DFT results

- AlGa2N3 [#44], C at the N position, site 4d at 0 0.16 0.76: r²SCAN with HSE06 band edges unpaired electron count at charge +1 2, unpaired electron count at charge 0 1, unpaired electron count at charge -1 0.00